Computed values

At the EAM (force field) level, TaWMo4 in Cmmm, orthorhombic (-3% (010) biaxial strain, out-of-plane dimension fixed) shows a min. optical phonon freq. at Γ (imag. as negative) of 130.9 cm-1.

At the hybrid DFT (HSE06) level, MgHfCu2 in P4/mmm shows a density of electronic states g(E) within roughly 0.2 eV on either side of the Fermi level of 0.546 states/eV per atom and a mean magnitude of the group velocity on the Fermi surface of 5.205 10⁵ m/s.

According to hybrid DFT (HSE06), NiRh2Zn3 in P4/mmm, tetragonal has a density of electronic states g(E) within roughly 0.2 eV on either side of the Fermi level of 0.307 states/eV per atom.

According to PBEsol+D3(BJ), SrAlF6 in Fm-3m, cubic (+2.4% equibiaxial strain in (001)) has a density of electronic states g(E) within roughly 0.2 eV on either side of the Fermi level of 1.685 states/eV per atom, an E_strained − E_unstrained of 7.379 meV per atom and a half-trace of the in-plane stress tensor (compression negative) of 2.821 GPa.

At the DFT (PBEsol) level, CdPt5Sb in P4/mmm, tetragonal shows an E_f of -0.24 eV per atom.

At the DFT (PBEsol) level, alpha-quartz silicon(IV) oxide (+6.75% [1-100]/[0001] shear strain) shows a min. optical phonon freq. at Γ (imag. as negative) of 108.7 cm-1.

At the DFT (PBEsol) level, In6GaAs7 in R3m shows a bulk elastic modulus of 57 GPa.

At the GAM level, Co4Pt in I4/m shows a density of electronic states g(E) within roughly 0.4 eV on either side of the Fermi level of 1.151 states/eV per atom, a spin polarisation near the Fermi level of -76.00 % and a largest single-site spin moment (m_max) of 1.918 μ_B.

According to DFT (r2SCAN), Cu2B2SSe3 in C2 has an orientationally averaged effective hole mass (harmonic average) of 0.389 m_e.

At the hybrid DFT (HSE06) level, YRh2Sn in I4/mmm (+1.5% shear strain between [110] and [001]) shows a min. optical phonon freq. at Γ (imag. as negative) of 123.4 cm-1.

At the r2SCAN+D3(BJ) level, Cs2SeI4 in I4/mmm, tetragonal (+2.4% equibiaxial strain in (001)) shows a volume per atom of 52.0 Å³/atom.

At the DFT (r2SCAN) level, Ir2Cu2Ni in C2/m, monoclinic shows a D_calc of 14.93 g cm⁻³, a mean nearest-neighbour (NN) spacing of 2.544 Å, an a of 4.595 Å, a cell parameter along the b axis of 2.653 Å, a lattice parameter c of 10.52 Å and a lattice parameter β (conventional cell) of 98.36 deg.

According to DFT (r2SCAN), Li2InCl3 in P-4m2, tetragonal (under 4 GPa) (remark: without LO-TO splitting) has an ω_max(Γ) of 489 cm-1.

According to r2SCAN+SOC, SrCa3Li2 in P4mm has a volume per atom of 38.0 Å³/atom.

At the hybrid DFT (HSE06) level, HfPd5Zn in P4/mmm, tetragonal shows a volume per atom of 16.2 Å³/atom.

At the DFT (r2SCAN) level, LuPt in Cmcm, orthorhombic (constrained to the YPt lattice) shows a density of electronic states g(E) within roughly 0.2 eV on either side of the Fermi level of 0.602 states/eV per atom, a mean magnitude of the group velocity on the Fermi surface of 5.228 10⁵ m/s, an isotropically averaged Drude plasma energy of 5.073 eV and a direction-averaged ρλ of 12.35 10⁻¹⁶ Ω m².